First-principles data

PBEsol predicts that Cr2AlNbSe6 (R3) has a N(E) within ~0.2 eV of EF of 0.319 states/eV per atom, a spin polarization ratio near the Fermi energy of -52.19 % and a maximum local spin moment of 2.663 μ_B.
PBEsol gives NbMoCN (P3m1) a N(E) within ~0.2 eV of EF of 0.294 states/eV per atom and an average electron speed at the Fermi level of 3.435 10⁵ m/s.